A neutral Mg antisite on the Ta site (site 1 of 2) in HfMgO8Ta2 (#5) (24-atom cell, chemical potentials of the pure elements) was studied in PET-OMat-S+D3(BJ) (machine-learned potential), where its ΔE_f equals 8.0 eV.